Calculated properties

compound  space group  system  theory  remark  result
LaLuGeI2  -  sheet, +2.4% biaxial strain in its plane  DFT-PBEsol  -  m_h* (harmonic average over directions) 0.434 m_0; E(ε) − E(0) 8.599 meV atom⁻¹; mean in-plane 2D stress (positive = tensile) 1.783 N/m
LiAuSb  P4/nmm  -1% biaxial strain in the (100) plane  MACE-MPA-0 (machine-learned potential)  -  E(ε) − E(0) 0.954 meV atom⁻¹; average in-plane normal stress (+ tensile, − compressive) -0.683 GPa
LaLuTaNbO8  P2  -2% biaxial strain in the (010) plane  DFT-PBEsol  -  effective mass of electrons 2.14 m_0
Al₆P₃As₂Sb  Cm  -  DFT-PBEsol  doubtful: it relaxed to a cell whose proportions differ from the given one's by over 8%  average volume per atom 22.6 A^3/atom
Sr2MnGe2O8  P4bm  -  DFT-r2SCAN  -  net magnetic moment μ 0.23 μB/atom
Li₂BaTa₂O₇  I4/mmm  -0.75% uniaxial strain along [110]  PBE0@PBE  -  computed E_g (direct) 5.014 eV
ScCu₂InO₄  P3̄m1  +1% biaxial strain in the (0001) plane  DFT (LDA)  -  average volume per atom 12.9 A^3/atom
Zr₂TaNbS₄Se₄  -  2D slab, -0.75% biaxial strain in its plane  PET-OMat-S (machine-learned potential)  -  E(ε) − E(0) 1.188 meV atom⁻¹; mean in-plane 2D stress (positive = tensile) -0.697 N/m
In₄N₂PSb  Cm  +2% biaxial strain in the (001) plane, other dimensions held  DFT-PBEsol  -  electronic density of states near the Fermi level (within about 0.2 eV) 0.231 states/eV per atom; E(ε) − E(0) 8.332 meV atom⁻¹; average in-plane normal stress (+ tensile, − compressive) 2.961 GPa
CaZn₂PSb  P2/m  on the lattice of CaZn2PAs  DFT-PBE  -  electronic density of states near the Fermi level (within about 0.2 eV) 0.317 states/eV per atom
PdNi₃GeSi  Pmma  -  DFT-PBE  -  average volume per atom 12.6 A^3/atom
AlN  F-43m  +1% biaxial strain in the (111) plane  PBE+D3(BJ)-ATM  -  E(ε) − E(0) 3.156 meV atom⁻¹; average in-plane normal stress (+ tensile, − compressive) 4.747 GPa
ordered Rb₀.₅K₀.₅Cl  P4/mmm  +0.5% uniaxial strain along [100]  MACE-MPA-0 (machine-learned potential)  -  E(ε) − E(0) 0.064 meV atom⁻¹; axial stress under uniaxial loading (tensile positive) 0.117 GPa
HfWTi₂O₈  Pmm2  +0.75% biaxial strain in the (001) plane  DFT-r2SCAN  -  computed energy band gap 0.00 eV
AgBiO₂  Pmc2₁  +2% biaxial strain in the (001) plane  PET-OMAD-S+D3(BJ) (machine-learned potential)  doubtful: it relaxed to a cell whose proportions differ from the given one's by over 8%  E(ε) − E(0) 3.512 meV atom⁻¹; average in-plane normal stress (+ tensile, − compressive) 1.796 GPa
Mn3Sn  I4/mmm  +1.2% biaxial strain in the (001) plane  DFT-PBEsol  -  length of lattice vector a 3.909 angstrom; unit-cell parameter c 7.218 angstrom; ρ_calc 8.537 g/cm^3; average nearest-neighbor distance ⟨d_NN⟩ 2.660 angstrom; smallest first-neighbour distance of tin 2.660 angstrom; maximum first-shell Sn–neighbour separation r_max 2.764 angstrom